At the HSE06+SOC level, p-type conduction in monoclinic SrSn(PO₄)₂ (C2/c) shows a maximum S²σ/τ at 300 K of 7.7 ×10¹⁰ W/(m K² s), a maximum S²σ/τ at 600 K of 17 ×10¹⁰ W/(m K² s) and a maximum S²σ/τ at 900 K of 20 ×10¹⁰ W/(m K² s).
At the r²SCAN+SOC level, electrons in the conduction band of monoclinic Sr₂P₂S₆ (P2₁/c) shows a maximum power factor divided by relaxation time at 300 K with a Seebeck coefficient magnitude of at least 100 μV/K of 9.2 ×10¹⁰ W/(m K² s).
At the r²SCAN+SOC level, electrons in zavaritskite (BiOF) (P4/nmm) shows a maximum power factor divided by relaxation time at 900 K with a Seebeck coefficient magnitude of at least 100 μV/K of 17 ×10¹⁰ W/(m K² s).
At the HSE06+SOC level, electrons in the conduction band of tetragonal AgBi₂CuO₂Se₂ (P-4m2) shows a maximum S²σ/τ at 300 K of 3.3 ×10¹⁰ W/(m K² s), a maximum S²σ/τ at 600 K of 13 ×10¹⁰ W/(m K² s) and a maximum S²σ/τ at 900 K of 31 ×10¹⁰ W/(m K² s).